formula  symmetry  case  functional  remark  result
As2 B5 P1 Sb2  Imm2  neutral missing antimony atom (site 1 of 2), 50 atoms per supercell, pure elements as reference  N12  doubtful: it includes the strain energy of another functional's geometry  formation energy 4.82 eV
Cu1 Mo2 Ni2 Pt6 W1  Cmmm  -  MACE-MPA-0 (machine-learned potential)  -  formation energy -0.23 eV per atom
Mo1 Pt5  -  slab model of the (010) surface, ~12 Å thick, outermost Pt replaced by Au  DFT (PBEsol)  -  density of states within about 0.2 eV of the Fermi level 0.712 states/eV per atom
Al5 Cu1 Mn4  P4/mmm  -  MACE-MPA-0 (machine-learned potential)  -  shear modulus (Hill average) 63.71 GPa; Young's modulus (Hill average) 165.0 GPa; elastic constant C11 225.1 GPa; elastic constant C12 72.82 GPa; elastic constant C13 117.0 GPa; elastic constant C33 149.2 GPa
Ga3 La1 Pt1  I4mm  (100) surface, 8.7 Å thick layer  DFT (r2SCAN)  -  surface energy 1.19 J/m²
As1 Sb5  Cm  -  DFT-LDA  -  density of states within about 0.4 eV of the Fermi level 0.180 states/eV per atom
Cd4 Hg1 Se1 Te4  Cm  -  Stillinger-Weber (force field)  -  volume 32.6 Å³ per atom
As3 H4 K4 P1  P1  -  DFT (r2SCAN)  -  computed band gap 1.83 eV
Cu2ZnSnSe4 (CZTSe)  I-42m  lithium replacing tin, 1 in every 4 substituted  DFT (r2SCAN)  -  substitution energy -0.09 eV
Ni1 P1 S1  Pca2_1  (110) surface, 7.7 Å thick layer  HSE12s  doubtful  electron affinity 5.20 eV
Mo1 Ta3  -  slab model of the (001) surface, approx. thickness: 11 Å, orientation: {332} (parent cubic basis), substitution: W for outermost Ta  hybrid DFT (HSE06)  -  work function 4.31 eV
Nb1 Ti5  Amm2  (010) surface, 9.8 Å thick layer  MS0  -  work function 3.32 eV